Computed values

Within r2SCAN meta-GGA, InGa₃N₃Sb (space group P3m1) is found to have a density of 5.997 g/cc, a mean nearest-neighbour distance of 2.067 Å, an a-axis lattice constant of 3.267 Å, a c lattice constant of 14.61 Å and a mean distance between the nitrogen site and the 4 closest atoms of 2.022 Å.